With PBE, we obtain for GeSiSO3 in P1, #1 a mixing energy relative to GeSiO4 and GeSiS4 in the I-4 structure of 37.77 meV/atom.